Computed values

Within r²SCANh, the neutral point defect P(Sb) (next to 4 In) in orthorhombic In₃AlP₂Sb₂ in Amm2, #38 (32-atom cell) is found to have a calculated widest gap near the Fermi level of 0.851 eV and a calculated gap between filled and empty levels of 0.851 eV.
The neutral point defect v(Sn) in rhombohedral Mg₂HfSnO₆ in R3, #146 (40-atom cell) was studied in optB88-vdW, where its net spin moment of the cell equals 4 μB and its largest spin moment on one atom equals 0.570 μB.